Simulation summary

Crystal & Symmetry & Case & Theory & Largest lasting magnetic moment of any d shell in the paramagnetic regime [Bohr magnetons] & Largest unscreened (instantaneous) d-shell local moment [Bohr magnetons] \\
\hline
monoclinic CrNa$_2$F$_4$ & P2$_1$/c & - & PBEsol+DMFT & 3.923 & 3.951 \\
monoclinic NiTeO$_4$ & P2$_1$/c & N$_{O}$ defect (next to 2 Ni and 1 Te), 1 out of 24 & PBEsol+DMFT & 1.855 & 1.899 \\